Computed values

AsBiO₆Sr₂ [I4/m, No. 87], -4.5% biaxial strain in the (001) plane, other dimensions held / PBE / average nearest-neighbor distance: 2.023 Å / smallest first-neighbour distance of oxygen: 1.823 Å / longest center-to-vertex distance in the O coordination polyhedron: 1.901 Å
ordered NiSi₀.₂₅Ge₀.₇₅ [Pmn2₁, No. 31], +3% uniaxial strain along [001], other dimensions held / r2SCAN / average nearest-neighbor distance: 2.328 Å / smallest first-neighbour distance of silicon: 2.277 Å / longest center-to-vertex distance in the Si coordination polyhedron: 2.437 Å
ordered Ta₀.₅Nb₁.₅Mo [P-3m1, No. 164], +0.75% shear strain between [0001] and [1-100] / PBEsol / average nearest-neighbor distance: 2.753 Å / smallest first-neighbour distance of niobium: 2.747 Å / longest center-to-vertex distance in the Nb coordination polyhedron: 2.811 Å
Hf2SnSiO8 [P-1], +1% biaxial strain in the (010) plane, other dimensions held / PBEsol / average nearest-neighbor distance: 1.920 Å / smallest first-neighbour distance of oxygen: 1.820 Å / longest center-to-vertex distance in the O coordination polyhedron: 2.125 Å
CaCsI₃ [Pnma, No. 62], on the lattice of RbCaI3 / PBEsol / average nearest-neighbor distance: 3.193 Å / mean Cs-site bond distance (CN = 8): 3.804 Å
anatase-type SnO2 [I41/amd], +2.4% biaxial strain in the (001) plane, other dimensions held / PBEsol / average nearest-neighbor distance: 2.079 Å / smallest first-neighbour distance of oxygen: 2.079 Å / longest center-to-vertex distance in the O coordination polyhedron: 2.112 Å
AuNi [C2/m, No. 12], -3% biaxial strain in the (100) plane, other dimensions held / PBEsol / average nearest-neighbor distance: 2.486 Å / smallest first-neighbour distance of nickel: 2.422 Å / longest center-to-vertex distance in the Ni coordination polyhedron: 2.683 Å
PbSrTa2O6 [P4/mmm], on the lattice of BaSrTa2O6 / r2SCAN / average nearest-neighbor distance: 2.189 Å / mean Pb-site bond distance (CN = 12): 2.909 Å
Cs₂Na₂O₅Sb₂ [Cm, No. 8], +2% biaxial strain in the (010) plane, other dimensions held / PBE / average nearest-neighbor distance: 2.203 Å / smallest first-neighbour distance of oxygen: 1.932 Å / longest center-to-vertex distance in the O coordination polyhedron: 2.112 Å
ordered In₀.₂₅Al₀.₇₅P [R3m, No. 160], +1.5% biaxial strain in the (10-10) plane, other dimensions held / PBE / average nearest-neighbor distance: 2.424 Å / smallest first-neighbour distance of indium: 2.520 Å / longest center-to-vertex distance in the In coordination polyhedron: 2.608 Å
HfO₄Sn [P-4m2, No. 115], on the lattice of HfTiO4 / PBE / average nearest-neighbor distance: 2.030 Å / mean Sn-site bond distance (CN = 4): 2.031 Å
Co₂Ni₃Si₁₀ [Immm, No. 71], +0.75% shear strain between [100] and [001] / PBE / average nearest-neighbor distance: 2.319 Å / smallest first-neighbour distance of nickel: 2.336 Å / longest center-to-vertex distance in the Ni coordination polyhedron: 2.355 Å